Crystal; Space group; Functional; Mixing energy relative to GaNbO4 and AlNbO4 in the C2/m structure [meV/atom]
AlGaNb2O8; Cm; r2SCAN meta-GGA; 5.162